monoclinic Zn₄SbPN₆ (Cm, #8)
functional: PBEsol
longitudinal wave velocity of the polycrystalline aggregate: 6.702 km s⁻¹
transverse acoustic velocity vT in polycrystalline form: 3.611 km s⁻¹
θD from the mean sound velocity: 529.8 K

tetragonal Zr₂Sn (I4/mcm, #140)
functional: HSE03
DOS within ~0.4 eV of EF: 0.430 states/eV per atom

monoclinic Ca₃Ga₄Al₂ (C2/m, #12), (010) surface plane, 8.8 Å thick
functional: PBEsol+D3(BJ)
remark: doubtful: it includes the strain energy of another functional's geometry
surface energy per unit area: 1.37 J/m2

rhombohedral In₅N₂PAs₂ (R3m, #160)
functional: HSE06
calculated band-gap energy: 0.00 eV

L12 VNi₃ (Pm3̄m, #221)
functional: PBEsol+DMFT
largest paramagnetic-state d-shell local moment at long times: 0.996 Bohr magnetons
maximum equal-time d-shell moment: 2.085 Bohr magnetons
mass enhancement m*/m: 1.733

CaSn2Bi2 (R-3m), (10-11) surface, 11.6 Å film
functional: r²SCAN+D3(BJ)
E_vac − EF: 4.31 eV

monoclinic InB₅P₃As₃ (Cm, #8)
functional: vdW-DF
DOS within ~0.4 eV of EF: 0.112 states/eV per atom

orthorhombic Pb₂HgF₆ (Immm, #71), (001) surface plane, 12.2 Å thick
functional: HSE06
surface energy per unit area: 0.21 J/m2

tetragonal Co₂NiAl (I4̄m2, #119), (100) surface plane, 3.6 Å thick
functional: mBEEF
E_vac − EF: 4.71 eV

orthorhombic BaLaSr₂Zn (Cmcm, #63)
functional: SevenNet-l3i5 (machine-learned potential)
enthalpy of formation: -0.05 eV atom⁻¹

triclinic HMnCl₃ (P1̄, #2), 2D sheet, number of layers: 1
functional: LDA
remark: not the ground state
largest atomic spin magnetic moment: 4.577 Bohr magnetons

monoclinic Pb₃Sn₂S₂Te₃ (Cm, #8), (010) surface plane, 8.7 Å thick
functional: HSE06
ionisation energy: 4.77 eV

tetragonal TiPd₂ (I4/mmm, #139)
functional: PBEsol
DOS within ~0.4 eV of EF: 0.649 states/eV per atom

BaCaAl4Se4Te4 (C222)
functional: HSE06
crystal density: 4.266 g/cm3
mean nearest-neighbour distance: 2.597 Å
lattice constant a: 6.505 Å
b: 11.58 Å
unit-cell parameter c: 11.49 Å
mean separation ⟨d⟩ between barium and its 8 closest neighbors: 3.520 Å

monoclinic OsClBr₃ (Cc, #9), neutral point defect V_Os, simulation box of 30 atoms
functional: rVV10
total spin moment ms of the cell: 11.93 Bohr magnetons
largest atomic spin magnetic moment: 1.480 Bohr magnetons

orthorhombic MgZr₃N (Pmmm, #47), neutral point defect Zr_Mg, 30-atom host supercell, chemical potentials taken from the elemental phases
functional: r²SCAN+D3(BJ)-ATM
defect formation enthalpy ΔHf: 0.48 eV